Simulation summary

Formula; Symmetry; Case; Theory; Remark; Result; measured
a-Si3N4 surface bearing 4.3 NH2 groups and 4.3 NH groups per nm²; -; 1,3-dimethylimidazol-2-ylidene adsorbed, 1.16 nm² cell; transition-state theory on rev-vdW-DF2//r²SCAN+rVV10; "not checked against measurements; one patch of a glass that a learned potential made; the slab has a lower form"; "Arrhenius activation energy for molecular desorption (250 °C) 0.78 eV; base-10 logarithm of the rate constant for desorption of the intact molecule in s⁻¹ at 150 °C 7.1; base-10 logarithm of the rate constant for desorption of the intact molecule in s⁻¹ at 250 °C 8.9; base-10 logarithm of the rate constant for desorption of the intact molecule in s⁻¹ at 350 °C 10.1; base-10 logarithm of the rate constant for desorption of the intact molecule in s⁻¹ at 450 °C 10.9"; -
the reaction Al(N(CH3)2)2(iPr-amd)* → Al(N(CH3)2)2* + iPr-amd* on Al-terminated θ-CuAl2(001); -; iPr-amd: N,N'-diisopropylacetamidinate; r²SCAN+rVV10//rev-vdW-DF2; this method puts whole depositions too far uphill; ΔE_rxn (species adsorbed separately) -0.08 eV; -
a shorted capacitor of polar (Pca21) Hf0.5Zr0.5O2 (111) between Ru(0001) electrodes; -; 6 cation planes thick, ordered alloy, hcp Ru strained to fit the film, abrupt single-domain model, polarization counted from cubic fluorite, with La in place of all the outermost cations and 1/2 O removed for each outermost cation at its top interface, polarized away from the top interface, planes counted from the interface that the polarization points away from; r²SCAN+rVV10; not checked against measurements; "polar cation–anion off-centring along the film normal in cation layer 2 0.15 angstrom; polar cation–anion off-centring along the film normal in cation layer 3 0.16 angstrom; polar cation–anion off-centring along the film normal in cation layer 4 0.16 angstrom; polar cation–anion off-centring along the film normal in cation layer 5 0.16 angstrom; polar cation–anion off-centring along the film normal in cation layer 6 0.20 angstrom"; -
zinc-blende Si0.5Ge0.5; -; interstitial H next to C on the Si site (H_i–C_Si), an ordered alloy, charge 0, spin 1/2, about C3v symmetry, nucleus: Si with 4 Ge at 2.35 to 2.40 Å, 2.35 Å from the atom with the most spin, mean of 3 alike; DD-PBE0 on HSE06 geometries; the isotropic part lacks core polarization; "isotropic hyperfine constant a(²⁹Si) 11.9 MHz; axial component b of the ²⁹Si hyperfine tensor (A∥ = a + 2b) 0.79 MHz"; -
cubic gallium(III) arsenide; -; Si on the Ga site next to Si on the As site (SiGa–SiAs), charge 0, C3v symmetry, local vibrational mode: the 3rd highest of 4, 2-fold degenerate; r²SCAN; -; "harmonic vibrational frequency 357 cm^-1; harmonic wavenumber for a supercell of 64 lattice sites with single-k-point sampling 358 cm^-1; harmonic vibrational frequency ω after ²⁸Si-to-³⁰Si isotopic substitution of the defect's two Si atoms 347 cm^-1"; -
amorphous SiO2 with an OH coverage of 4.1 nm⁻²; -; etch step (*O)2Si(OH)2 + HCl(g) → (*O)SiCl(OH)2 + *OH (HCl breaking the Si-O back bond), at a site where one Si atom starts bonded to O at 1.60, O at 1.63, O at 1.64, O at 1.64 Å, 1.45 nm² cell; r²SCAN+rVV10; "one patch of a glass that a learned potential made; one site of one small amorphous model; the surface is metastable, as it has a lower form"; "silicon-chlorine distance in the transition-state geometry, for the bond that forms 2.22 angstrom; oxygen-hydrogen distance in the transition-state geometry, for the bond that forms 0.99 angstrom; r(Cl-H) at the TS, bond broken 2.10 angstrom; r(Si-O) at the TS, bond broken 2.13 angstrom; lower bound on the magnitude of the transition-state imaginary frequency 86 cm^-1"; -
atomic N adsorbed on fluorinated rutile SnO2(110), with 4.7 terminal F and 4.7 bridging F per nm²; -; coverage 0.78 per nm²; rev-vdW-DF2//r²SCAN+rVV10; "not checked against measurements; depends on the slab's thickness; at best metastable, as a reacted form is lower in r2SCAN+rVV10"; "energy of adsorption, negative when adsorption is favorable -0.09 eV; adsorption energy with respect to 1/2 N2(g) 5.07 eV"; -
initially bare Mo(100), after adsorbing 10.1 Cl per nm²; -; 0.79 nm² cell; rev-vdW-DF2//r²SCAN+rVV10; "r2SCAN+rVV10 missed its lab check on level shifts; r2SCAN+rVV10's magnetism here may be an artefact"; "φ 5.29 eV; work-function difference, modified minus unmodified surface 0.93 eV"; -
polar orthorhombic (Pca21) HfO2 with Y on 12.5% of the cation sites, Si on 6.25% of the cation sites and compensating vacancies on 3.12% of the O sites; -; stress-free, one quasi-random Hf26Y4Si2O62 cell; DFT-LDA; "not checked against measurements; the polar phase is strongly distorted"; "unit-cell parameter a 5.189 angstrom; unit-cell edge b 5.014 angstrom; cell length c 5.045 angstrom"; -
C in place of one Si atom in the top plane of the Si-terminated MnP-type RhSi(011) surface; -; axes b < a < c; rev-vdW-DF2; -; "C height above the topmost atoms of the clean surface -0.22 angstrom; C offset from the lattice site 0.47 angstrom; shortest C–Rh distance 2.00 angstrom; C Bader charge -0.46 e; greatest distance moved by a host atom 0.73 angstrom"; -
the gas-phase dissociative ionization e⁻ + Fe(C4H6)(CO) → Fe(C4H6)⁺ + CO + 2 e⁻; -; ligand: butadiene; ωB97M-V//ωB97X-D3(BJ); "not checked against measurements; far from the other functionals; spin-contaminated"; thermochemical threshold E_th(0 K) 7.74 eV; -
Fe_Pt point defect in suspended monolayer 1T-PtSe2; -; -; dielectric-dependent range-separated hybrid r²SCAN; such values missed their lab check; "donor level (+1/0) above E_v 0.30 eV; donor level (+1/0) below E_c 2.17 eV; ε(+1/0) vs. vacuum -6.14 eV; acceptor level (0/-1) above E_v 1.54 eV; acceptor level (0/-1) below E_c 0.93 eV; ε(0/-1) vs. vacuum -4.90 eV"; -
bare NiSi(010), in the setting Pnma, whose b is the shortest axis; -; Cl atom (bonded to Al, and to Si of the surface) of intact adsorbed AlCl3, coverage 0.89 per nm²; RPBE ΔSCF on r²SCAN+rVV10 geometries; "not checked against measurements; the thin slab distorts; the surface is metastable, as it has a lower form"; Cl 2p3/2 binding energy shift relative to Cl bonded to Al in gas-phase AlCl3 (work function of the adsorbate-free surface added) -2.33 eV; -
amorphous HfO2 with 6.7 OH per nm², carrying the product of O-H* + RuO4 → O-RuO3(OH)*; -; reaction RuO3(OH)* + H2 → RuHO2(OH)2*, 1.19 nm² cell; HSE06-D3(BJ)//r²SCAN+rVV10; "not checked against measurements; its electronic state is in doubt; one patch of a glass that a learned potential made; other bonds change too"; "energy barrier with respect to the adsorbed state 1.58 eV; ΔE‡ relative to the separated reactants 1.42 eV; reaction energy from the separated reactants to the adsorbed products -0.78 eV"; -
OH/H-terminated AlN(10-10) (one OH per surface Al, one H per surface N); -; etch step *Al + *OH + HCl(g) → *Al-Cl + H2O(g) (HCl turning OH into H2O), 0.93 nm² cell; r²SCAN+rVV10; the surface is metastable, as it has a lower form; "HOMO level of the slab before the etch step (E_vac = 0) -6.95 eV; lowest unoccupied level of the slab relative to the vacuum level before reaction -1.85 eV; highest occupied eigenvalue of the reacted slab, referenced to the vacuum level, with no gas-phase products present -7.27 eV; vacuum-referenced energy of the slab's lowest unoccupied state after reaction and desorption of any volatile product -2.15 eV"; -
Ru(0001) with a quarter monolayer of atomic oxygen adsorbed at hcp hollows in a (2×2) arrangement; -; C atom (bonded to 3 H and C) of intact adsorbed EtCOOH, coverage 0.99 per nm²; r²SCAN ΔSCF on r²SCAN+rVV10 geometries; not checked against measurements; initial-state part of the C 1s shift (relative to C bonded to 3 H and C in gaseous EtCOOH, after adding the adsorbate-free surface's work function) 0.83 eV; -
dinickel silicide; Pnma; native Si interstitial (Si_i); PBEsol + transition-state theory with r²SCAN vibrations; "the same calculation in r2SCAN missed its lab check on diffusion in compounds; its lowest form is Si on Ni's site plus Ni interstitial"; log10 D_d ∥ a (defect diffusivity in cm²/s, T = 300 °C) -9.5; -
H3PO4-assisted hydrolysis of the Si–N bond of Si(OH)2-NH in the Si(OH)2NH(SiH2NH)3 ring (a silicon nitride cluster model) in aqueous solution; -; 3 further explicit waters, etchant at 1 mol/L, associative path; r²SCAN-D4/SMD//B3LYP-D4; this method missed its lab check; "ΔG of the reactant complex vs. separated reactants (25 °C) 19.7 kJ mol⁻¹; Gibbs free energy of the first transition state (Si-O bond formation) relative to the separated reactants at 25 °C 46.5 kJ mol⁻¹; ΔG of the first intermediate (adduct) vs. separated reactants at 25 °C 32.4 kJ mol⁻¹; G_rel of the 2nd TS (H transfer, 25 °C, reference: reactants at infinite separation) 45.0 kJ mol⁻¹; relative free energy at 25 °C of the adduct formed as the second intermediate, with the sum of the isolated reactants set to zero 31.7 kJ mol⁻¹; Gibbs free energy change from the isolated reactants to transition state 3 (silicon–nitrogen bond scission) at 25 °C 39.6 kJ mol⁻¹"; -
gaseous Ge(OH)3; -; name: trihydroxogermanium; ωB97X-D3(BJ); -; "Ge–O distance (center to ligand) 1.779 angstrom; O–Ge–O angle 107 degrees"; -
SrRh2Ge2; I4/mmm; -; r²SCAN; -; "a-axis lattice constant 4.189 angstrom; cell length c 10.877 angstrom"; a = 4.193, c = 10.724 Å (ThCr2Si2 type, X-ray powder diffraction)
InGaZnO4 quenched into the amorphous state at 3 K ps⁻¹; -; "O atom (neighbours Zn at 1.99 Å (which has 4 O), In at 2.17 Å (6 O), In at 2.25 Å (6 O), In at 2.27 Å (6 O); 2.47 Å from the defect) at interstitial H (charge 0; as H on metal; nearest metals Zn at 1.8 Å, Zn at 1.9 Å, In at 2.5 Å, Ga at 2.8 Å and Zn at 3.4 Å)"; r²SCAN; "a learned potential made the glass; the structure isn't a minimum in HSE06; this form is never the stable one in HSE06"; "isotropic component of the ¹⁷O hyperfine tensor -24.7 MHz; principal ¹⁷O hyperfine coupling constant of smallest magnitude -11.1 MHz; principal ¹⁷O HFCC (middle in magnitude) -11.4 MHz; principal value of A(¹⁷O) with the largest magnitude -51.5 MHz"; -
D019 Al3Y; -; -; LAK; not checked against measurements; "ρλ along the a axis at constant λ 25.6 ×10⁻¹⁶ Ω m²; ρλ along the c axis at constant λ 11.0 ×10⁻¹⁶ Ω m²; ρλ averaged over directions at constant λ 17.8 ×10⁻¹⁶ Ω m²"; -
180° polarization domain wall on (21-30) in wurtzite-structure Al0.750Y0.250N; -; an IDB* with a kink every 2½ cells, whose step moves those kinks, one random arrangement of 216 sites; r²SCAN on r²SCAN+rVV10 geometries; "not checked against measurements; a lower form on the path isn't counted"; domain wall formation energy per unit area 215 mJ/m²; -
Zr6CoAs2; P-62m; r2SCAN structure; r²SCAN; -; average carrier speed at the Fermi level 3.33 ×10⁵ m/s; -
removal of one fluorine atom from an isolated CF3SF5 molecule to leave SF4CF3; -; parent molecule: trifluoromethylsulfur pentafluoride; PBE0-D3(BJ)//ωB97X-D3(BJ); not checked against measurements; ΔE_diss(0 K) 4.14 eV; -
initially bare (100) surface of MgO after replacing 5.7 O per nm² with 2 Cl each; -; 1.41 nm² cell; rev-vdW-DF2//r²SCAN+rVV10; a rebuilt layer, which a real surface needn't reach; E_vac(modified) − E_vac(unmodified), each relative to the potential deep in the slab 1.80 eV; -
Ge2H6 adsorbed on the clean Cu(111) surface; -; coverage 1.14 per nm², intact; r²SCAN+rVV10; "partly dissociated, with a bond stretched by over 18%; at best metastable, as a reacted form is lower in r2SCAN+rVV10"; "net Bader charge of the adsorbate -0.20 e; ΔΦ_ads -0.41 eV"; -
aqueous [Mo(OH)5(H2O)]⁻; -; distorted octahedral, triplet; ωB97M-V/SMD//B3LYP-D4 with no outer waters; -; "net atomic charge of molybdenum from intrinsic atomic orbitals 1.68 e; average net charge per OH⁻ ligand from IAO population analysis -0.56 e; net charge of the inner-sphere water molecule in the intrinsic atomic orbital basis 0.12 e; partial charge on the most positive H atom from intrinsic atomic orbital analysis 0.427 e; unpaired spin population on the Mo atom 1.85"; -
ordered In0.125Al0.875N; Cm; Sb on the In site (SbIn), an ordered alloy; r²SCAN; -; "number of unpaired spins in charge state +2 0.0; number of unpaired spins in charge state +1 1; number of unpaired spins in charge state 0 0.0; m_loc(Sb), q = +1, PAW-sphere projection 0.14 μ_B"; -
a-In-Ga-O (cation ratio In:Ga = 1:1); -; O atom (bonded to 3 Ga at 1.85 to 2.08 Å), defect-free, quenched sample 1; LAK on r²SCAN geometries; "such values missed their lab check; a learned potential made the glass"; ¹⁷O NMR quadrupolar coupling parameter C_Q 5.07 MHz; -
amorphous In-Ga-Zn oxide (In:Ga:Zn = 3:1:1); -; "In atom (bonded to 5 O; 3.04 Å from the defect) at interstitial H (charge +1; as a hydroxyl; nearest metals Ga at 2.6 Å, In at 2.6 Å, In at 2.6 Å, In at 3.0 Å and Zn at 3.2 Å)"; LAK on r²SCAN geometries; "such values missed their lab check, which had only other elements; a learned potential made the glass"; ¹¹⁵In NQCC (C_Q) 272 MHz; -
CaHfO3 perovskite; -; (001) film at +2% biaxial strain, space group P21/m; DFT-LDA; not checked against measurements; "energy of the strained cell relative to the stress-free cell 55.8 meV per formula unit; in-plane stress (σ_xx + σ_yy)/2 (tensile positive) 7.0 GPa"; -